Calculated properties

gas-phase reaction AlH3(thf) → AlH3 + THF, thf: tetrahydrofuran by ωB97M(2)//PBE0-D3(BJ) (remark: this method missed its lab check) => ΔH_diss(298 K) of the bond 103.7 kJ/mol
gas-phase reaction TaCl4(NHtBu) → TaCl4 + NHtBu by CCSD(T)//PBE0-D3(BJ) (remark: not checked against measurements) => ΔH_diss(298 K) of the bond 336.1 kJ/mol
the gas-phase reaction HfCl3(OSiH3) → HfCl3 + OSiH3 by ωB97M-V//PBE0-D3(BJ) (remark: not checked against measurements) => ΔH_diss(298 K) of the bond 577.3 kJ/mol, Gibbs free energy change of the reaction at 298 K and 1 bar 528 kJ/mol, Gibbs free energy change of the reaction at 500 K and 1 bar 493 kJ/mol, Gibbs free energy change of the reaction at 700 K and 1 bar 457 kJ/mol
gas-phase reaction AlCl2(OMe) → AlCl2 + OMe by PBE0-D3(BJ) (remark: not checked against measurements) => ΔH_diss(298 K) of the bond 438.7 kJ/mol, entropy of reaction, ΔS_rxn (T = 298 K, P = 1 bar) 160 J/(mol K)
gas-phase reaction HfCp(OH)3 → HfCp(OH)2 + OH by ωB97M-V//PBE0-D3(BJ) (remark: not checked against measurements) => ΔH_diss(298 K) of the bond 514.8 kJ/mol, Gibbs free energy change of the reaction at 298 K and 1 bar 473 kJ/mol, Gibbs free energy change of the reaction at 500 K and 1 bar 444 kJ/mol, Gibbs free energy change of the reaction at 700 K and 1 bar 417 kJ/mol
gas-phase reaction ZrCl(NMe2)3 → ZrCl(NMe2)2 + NMe2 by ωB97M(2)//PBE0-D3(BJ) (remark: not checked against measurements) => ΔH_diss(298 K) of the bond 382.1 kJ/mol
gas-phase reaction RuCl3 → RuCl2 + Cl by CCSD(T)//PBE0-D3(BJ) (remark: not checked against measurements; spin-orbit coupling is treated only roughly; the program warned about an electronic state) => ΔH_diss(298 K) of the bond 209.8 kJ/mol
gas-phase reaction WBr3 → WBr2 + Br by ωB97M(2)//PBE0-D3(BJ) (remark: a ground state's spin is unsure) => ΔH_diss(298 K) of the bond 367.7 kJ/mol